Al4Sb3As (P-43m), lithium dopant on an aluminum site, alloy with an ordered atomic arrangement
functional: G0W0 from r²SCAN + r²SCAN+rVV10 relaxation energies
remark: spin-orbit coupling matters here, and is left out; not converged with the cell's size; not checked against measurements
(−1/−2) defect level above the top of the valence band: 0.62 eV

clean (2 × 1) Si(001) surface, band of the antisymmetric stretch of H bonded to two Si (one mode per cell) at the reacting site after the step Si2H6(g) → Si2H5* + H* (at the two atoms of one dimer (bare Si and bare Si)), in-plane cell area of 2.4 nm²
functional: r²SCAN+rVV10
remark: not checked against measurements; the product may have lower forms
surface-normal component of the infrared intensity per cell: 100 km/mol

periclase (MgO), nitrogen dopant on an oxygen site paired with a sodium dopant on a magnesium site, lowest-energy configuration for each charge state
functional: HSE06
remark: the supercell may bias an open shell's anisotropy; not checked against measurements
lowest principal elastic dipole moment at charge +3 and EF = Ev (positive sign: defect expands the lattice): 19.4 eV
second-largest principal value of the elastic dipole tensor Pij at q = +3 with the Fermi level at the valence band edge (positive sign for expansion): 25.1 eV
maximum eigenvalue of the elastic dipole tensor Pij for q = +3 and EF = E_VBM (positive = expansive): 35.3 eV

F/Rh(100) with 7.0 F atoms nm⁻² adsorbed on the originally clean surface, reaction F(g) → F(surface), surface area of 1.15 nm² per cell
functional: r²SCAN+rVV10
remark: this method missed its lab check; its electronic state is in doubt
integral reaction energy at this coverage, averaged from zero coverage: -3.97 eV

W(110)-(2×1)-O (θ = 1/2, 3-fold hollow sites), O atom (bonded to 3 W of the surface) of reacted HCOOH (split into CH2O (on W) and O (on W)), θ = 0.88 nm⁻²
functional: r²SCAN on r²SCAN+rVV10 geometries
remark: other products may be lower
ground-state q_Bader(O): -1.09 e
atoms-in-molecules (AIM) charge on O with the core vacancy present and its charge counted: -0.75 e
core-hole-induced increase in the adsorbate's Bader electron count (overestimates CT): 0.67

GaN (P6_3mc), interstitial beryllium at an a-type threading edge dislocation (TED), Burgers vector 1/3⟨11-20⟩, line along [0001], glide plane (1-100), core structure: 8 ring, one defect per 10.4 Å of line
functional: HSE06 on r²SCAN geometries
remark: the same calculation in r2SCAN missed its lab check in Si; the clean core has a lower form, which was corrected for; the core shifts or is rebuilt, so it depends on the defects' spacing
dislocation binding energy with the Fermi level at the middle of the band gap, positive if attractive, defect charge +2 in the bulk and 0 at the dislocation core: 4.23 eV
defect–dislocation binding energy for q = +2, positive for attraction: 3.36 eV

polar o-phase (Pca21) HfO2 containing uncompensated O vacancies at a site concentration of 3.12%, in-plane lattice fixed to that of the (111)-oriented polar phase under 0% biaxial strain, own lowest-energy orientation, Hf32O62 supercell
functional: PBEsol
remark: not checked against measurements
shortest axis of the pseudocubic unit cell: 5.015 Å
intermediate pseudo-cubic cell parameter: 5.022 Å
largest pseudocubic lattice parameter: 5.226 Å

WSi2 (I4/mmm), single additional Nb atom, in a W site, the original W pushed off it
functional: r²SCAN
Nb site moment, m(Nb): 0 Bohr magnetons
relaxation volume ΔV_rel: 31.2 Å3
closest Nb-Si contact: 2.49 Å
closest Nb-W contact: 3.22 Å